First-principles data

AgCu2Pd in Fm-3m by DFT (r2SCAN) => interband ε2 (3 eV) 8.5, interband ε2 (5 eV) 4.3
BiSrS3 in P212121 by r2SCAN+rVV10 => nearest neighbours (S–S) 2.09 Å, nearest neighbours (Bi–S) 2.52 Å, nearest neighbours (Sr–S) 2.93 Å
Pd3Y in P63/mmc by DFT (r2SCAN) => mean interband ε2 from 800 to 2500 nm 22
Mo3V5 in Cmmm by DFT (r2SCAN) => electrons per atom (filled shells, V 3d) 3.9, band centre from the Fermi level (filled shells, V 3d) -1.46 eV, electrons per atom (filled shells, Mo 4d) 5.4, band centre from the Fermi level (filled shells, Mo 4d) -2.31 eV
OsCuBa2O6 in I4/mmm by DFT (r2SCAN) => shear modulus 50.8 GPa, Young's modulus 134 GPa, Poisson ratio 0.32, density 7.78 g/cm³, hydrostatic bulk modulus 118 GPa, universal anisotropy index 1.1
Sr3MgAl in Cmcm by DFT (r2SCAN) => states at the Fermi level 0.69 per eV per atom
BiCoF6 in P-1 by r2SCAN+U => bulk modulus 19 GPa
Y8Bi3SbTe4 in R-3m by r2SCAN+rVV10 => nearest neighbours (Y–Sb) 3.05 Å, nearest neighbours (Y–Bi) 3.09 Å, nearest neighbours (Y–Te) 3.11 Å